DFT results

Calculations on a substrate-free layer, 2.95 nm thick, parallel to the (001) plane of NbAs (I4_1md) (20 atomic layers thick, inequivalent surfaces, Nb termination on top) with PBEsol on rescaled r2SCAN geometries yield a N(E_F) of 0.308 states/(eV atom).